DFT results

compound & space group & theory & result \\
\hline
Rb$_{2}$NbO$_{2}$(AsO$_{4}$) & C222$_{1}$, no. 20 & r2SCAN & atomic volume 17.7 A^3/atom \\
BeCH$_{4}$I$_{2}$ & Ama2, no. 40 & r2SCAN+D3 & magnetic moment 0.00 μB per atom \\